Calculated properties

NaLiCuF6 (P-31c) was studied in BLYP (remark: doubtful: the average over energy may be far from the value at the Fermi level itself, and can even change the other way), where its DOS within ~0.4 eV of EF equals 0.346 states/eV per atom.